Simulation summary

Crystal & Theory & Ionisation potential [eV] & E$_{vac}$ − E$_{CBM}$ [eV] \\
\hline
silicon (111) surface strained by −1.5% with CH$_{3}$ groups on two thirds of its sites and iodine on the rest & r2SCAN & 4.51 & 3.90 \\